Simulation summary

BiSbSeTe2 (R-3m) by MACE-MPA-0+D3(BJ) (machine-learned potential) → elastic stiffness constant C44 24.98 GPa, ν (Hill average) 0.281